compound & symmetry & case & functional & remark & ⁹¹Zr Fermi contact term A$_{iso}$ [MHz] \\
\hline
monoclinic zirconium dioxide & P2$_{1}$/c & complex of a Ta substitutional on Zr and a C substitutional on O, charge 0, spin 1/2, on the O site with 4 Zr at a mean 2.21 Å, about C1 symmetry, nucleus: Zr with 6 O at 2.04 to 2.31 Å and 1 C at 2.25 Å, 2.25 Å from the atom with the most spin & DFT-HSE06 & hardly checked against measurements for such a metal; this charge is never the stable one; the isotropic part is numerically unsure by about 3 MHz; the isotropic part lacks core polarization & -27.7 \\
ordered Hf$_{0.5}$Zr$_{0.5}$O$_{2}$ & Pc & Mn substitutional on Hf, polar orthorhombic phase, Hf and Zr in alternate (001) planes, charge -2, spin 5/2, about C1 symmetry, nucleus: Zr with 7 O at 2.06 to 2.26 Å, 3.43 Å from the atom with the most spin & PBEsol on HSE06 geometries & hardly checked against measurements for such a metal; the isotropic part is numerically unsure by about 3 MHz; the isotropic part lacks core polarization & -0.43 \\